{"formula": "SiO₂-covered Si(001)", "case": "P on Si's site with added H (charge 0; 3.2 Å into the Si from the interface; nearest its centre are H at 1.1 Å, P at 1.1 Å and Si at 2.4 Å) in a stack", "xc": "PBEsol on HSE06 geometries", "remark": "atoms' shifts narrowly missed their lab check; one small model of the interface", "initial-state Si 2p XPS shift produced by the defect at a single atomic site 4.1 Å from its center [eV]": 0.01, "initial-state Si 2p XPS shift produced by the defect at a single atomic site 4.2 Å from its center [eV]": 0.04, "defect-induced initial-state Si 2p binding-energy shift averaged over 2 atoms 4.5 Å from the defect center [eV]": -0.04, "initial-state Si 2p XPS shift produced by the defect at a single atomic site 4.8 Å from its center [eV]": -0.15}
{"formula": "CH₃ adsorbed on (100)-oriented, Co/Si-terminated CoSi after predeposition of 20.5 Co atoms per nm²", "case": "periodic surface cell of 1.17 square nanometres", "xc": "rev-vdW-DF2", "remark": "this method missed its lab check on clean surfaces", "E_ads (negative if bound) [eV]": -2.34, "adsorption energy relative to that on the clean surface (positive = destabilized) [eV]": -0.04}
{"formula": "fluorinated m-ZrO₂(1̄11) with 18.0 F/nm²", "case": "reaction Zr* + NMe3(g) → Zr(NMe3)* at a top Zr atom (originally bonded to 6 F; already out on the surface, 6.4 Å from its lattice site), reconstructed surface, 1.33 nm² cell", "xc": "r²SCAN+rVV10", "remark": "not checked against measurements; the surface has many rebuilt forms, and lower ones may exist; the surface is metastable, as it has a lower form", "ligand-uptake reaction energy [eV]": -1.85}
{"formula": "In-Ga-O in the amorphous phase (In:Ga at. ratio 3:1)", "case": "In atom (bonded to 5 O; 2.79 Å from the defect) at an O vacancy (charge 0; the missing O was bonded to 3 In; nearest metals In at 1.6 Å, In at 2.2 Å, In at 2.6 Å, In at 2.8 Å and Ga at 3.0 Å)", "xc": "r²SCAN", "remark": "such values missed their lab check, which had only other elements; a learned potential made the glass", "indium-115 quadrupolar coupling C_Q [MHz]": 199, "asymmetry ηQ of the quadrupole coupling tensor": 0.83}
{"formula": "hydrogen-passivated Si(111) surface with one H per outermost Si atom", "case": "surface Si atom (bonded to 3 Si, and to O of the adsorbate; level with the adsorbate-free surface's top heavy atom) beside reacted CF3COOH (turned into C2H2F3O2 (with H from the slab, on Si)), adsorbed at an areal density of 0.87/nm²", "xc": "HSE06 ΔSCF on r²SCAN+rVV10 geometries", "remark": "other products may be lower", "Si 2p3/2 BE (vs. E_vac of the adsorbate-free surface, one-point calibration to experiment) [eV]": 104.95, "Si 2p3/2 relative binding energy (substrate line set to zero) [eV]": 0.89}
{"formula": "amorphous In-Ga-Zn oxide (In:Ga:Zn = 10:1:1)", "case": "O atom (bonded to 3 In and 1 Ga; 3.34 Å from the defect) at interstitial H (charge +1; as a hydroxyl; nearest metals In at 2.7 Å, In at 2.7 Å, In at 2.7 Å, In at 3.2 Å and In at 3.2 Å)", "xc": "HSE06 on r²SCAN geometries", "remark": "such values missed their lab check; a learned potential made the glass; the structure isn't a minimum in HSE06", "¹⁷O QCC (C_Q) [MHz]": -2.98}
{"formula": "gaseous GeCl2(SMe2)", "case": "name: dichloro(dimethyl sulfide)germanium", "xc": "G0W0@ωB97X-D3(BJ)//ωB97X-D3(BJ)", "ionization energy of occupied level 7, counted from the highest, degenerate levels grouped [eV]": 13.0, "ionization energy of occupied level 8, counted from the highest, degenerate levels grouped [eV]": 13.9, "ionization energy of occupied level 9, counted from the highest, degenerate levels grouped [eV]": 15.3, "ionization energy of occupied level 10, counted from the highest, degenerate levels grouped [eV]": 15.7, "ionization energy of occupied level 11, counted from the highest, degenerate levels grouped [eV]": 15.9, "ionization energy of occupied level 12, counted from the highest, degenerate levels grouped [eV]": 16.3}
{"formula": "quartz (SiO₂)", "sg": "P3₂21", "case": "complex formed by interstitial hydrogen and aluminum at the silicon position, net magnetization 0 μB (q = 0), 1 μB (q = -1)", "xc": "DD-r²SCAN", "remark": "one charge is never the lowest (negative U); such values missed their lab check", "vertical optical ionization energy, electron to the conduction band, initial charge state -1 [eV]": 8.01, "Eem for hole capture at q = -1 (vertical, if radiative) [eV]": 2.57}